compound  symmetry  functional  remark  formation energy from the elements [eV/atom]
IrRuGeSi  P4mm  SevenNet-0 (machine-learned potential)  doubtful: it relaxed to a cell whose proportions differ from the given one's by over 8%  -0.43
AlBiSc$_{2}$O$_{6}$  R3  SevenNet-l3i5 (machine-learned potential)  -  -2.76